Ag1.875Cu1.125PS4 in Pmn2_1, No. 31, random substitutional alloy
functional: DFT (r2SCAN)
mixing enthalpy ΔH_mix: 16.6 meV atom⁻¹
interaction parameter Ω: 0.189 eV per shared site
volumetric mass density: 4.56 g/cc
relative volume deviation from Vegard's law: -0.4 %

SrNb0.5Ti0.5O3 in Pm-3m, No. 221, random substitutional alloy
functional: DFT (r2SCAN)
mixing enthalpy ΔH_mix: -18.8 meV atom⁻¹
interaction parameter Ω: -0.376 eV per shared site
spin magnetisation per atom: 0.00 Bohr magnetons per atom
volumetric mass density: 5.47 g/cc
relative volume deviation from Vegard's law: -0.2 %

Sc0.754Y0.246N in Fm-3m, No. 225, random substitutional alloy
functional: DFT (r2SCAN)
mixing enthalpy ΔH_mix: 51.7 meV atom⁻¹
interaction parameter Ω: 0.557 eV per shared site
volumetric mass density: 4.75 g/cc
relative volume deviation from Vegard's law: 0.6 %

Cu2Cd0.5Mn0.5SiSe4 in Pmn2_1, No. 31, random substitutional alloy
functional: DFT (r2SCAN)
mixing enthalpy ΔH_mix: 0.8 meV atom⁻¹
interaction parameter Ω: 0.027 eV per shared site
spin magnetisation per atom: 0.00 Bohr magnetons per atom
volumetric mass density: 5.22 g/cc
relative volume deviation from Vegard's law: 0.0 %

Ni0.5Fe0.5TiO3 in R-3, No. 148, random substitutional alloy
functional: r²SCAN+U
mixing enthalpy ΔH_mix: 3.1 meV atom⁻¹
interaction parameter Ω: 0.063 eV per shared site
spin magnetisation per atom: 0.00 Bohr magnetons per atom
volumetric mass density: 4.90 g/cc
relative volume deviation from Vegard's law: 0.0 %

(Al0.75Y0.25)2O3 in R-3c, No. 167, random substitutional alloy
functional: DFT (r2SCAN)
remark: The cell didn't keep the structure that is given, since its atoms moved up to 1.3 Å from their sites, so its values are those of a distorted form
mixing enthalpy ΔH_mix: 136.0 meV atom⁻¹
interaction parameter Ω: 1.813 eV per shared site
volumetric mass density: 4.39 g/cc
relative volume deviation from Vegard's law: 2.8 %

Si2.875Fe0.125N4 in P6_3/m, No. 176, random substitutional alloy
functional: DFT (r2SCAN)
mixing enthalpy ΔH_mix: 22.7 meV atom⁻¹
interaction parameter Ω: 1.324 eV per shared site
spin magnetisation per atom: 0.07 Bohr magnetons per atom
volumetric mass density: 3.25 g/cc
relative volume deviation from Vegard's law: 0.4 %

CdSeTe (75% Te) in P6_3mc, No. 186, random substitutional alloy
functional: r²SCAN+rVV10
mixing enthalpy ΔH_mix: 7.9 meV atom⁻¹
interaction parameter Ω: 0.085 eV per shared site
volumetric mass density: 5.74 g/cc
relative volume deviation from Vegard's law: -0.2 %